First-principles data

Formula, Space group, Case, Theory, ¹¹B quadrupolar coupling constant C_Q [MHz], Quadrupolar asymmetry parameter η_Q, Voronoi spin population of the atom [electrons]
BN, F-43m, "Mn on B's site, charge +2, spin 1, about Td symmetry, nucleus: B with 4 N at 1.56 to 1.58 Å, 4.44 Å from the atom with the most spin, mean of 12 alike", hybrid DFT (HSE06), 0.32, 0.19, 0.000